Computed values

[LAK] Mg3Au3Ge [R-3m]: V/N = 20 Å³/atom